DFT results

formula & space group & theory & remark & bulk modulus divided by modulus of rigidity & longitudinal acoustic velocity [km s⁻¹] & S-wave velocity V$_S$ [km s⁻¹] & mean sound speed [km s⁻¹] & T$_D$ [K] & κ$_L$,min [W/m·K] \\
\hline
monoclinic LaAuS$_2$ & Pc & r2SCAN+rVV10 & - & 3.52 & 2.91 & 1.32 & 1.49 & 146 & 0.34 \\
rhombohedral Pr$_2$Rh$_3$Ge & R$\bar{3}$m & DFT (r2SCAN) & metallic, and in good metals electrons carry most of the heat & 3.18 & 4.45 & 2.09 & 2.36 & 264 & 0.68 \\